Compound & System & Method & Remark & ¹⁷O quadrupole coupling constant (C_Q) [MHz] & EFG tensor asymmetry \\
\hline
amorphous InGaZnO4 of low density (5.53 g/cm³) & O atom (bonded to 1 In, 1 Ga and 2 Zn; 3.62 Å from the defect) at interstitial H (charge +1; as a hydroxyl; nearest metals In at 2.5 Å, Zn at 2.6 Å, In at 2.6 Å, Zn at 2.7 Å and Ga at 2.9 Å) & r²SCAN & such values missed their lab check; a learned potential made the glass; includes a lasting rearrangement of the glass & -2.71 & 0.77 \\